Calculated properties

formula & symmetry & functional & remark & highest-frequency Γ mode without LO–TO splitting [cm⁻¹] \\
\hline
Ga4AlAs3Sb2 & R3m & PET-OMat-S (machine-learned potential) & without LO-TO splitting & 351 \\
PtAgCu2 & P4/mmm & DFT (PBEsol) & without LO-TO splitting & 229 \\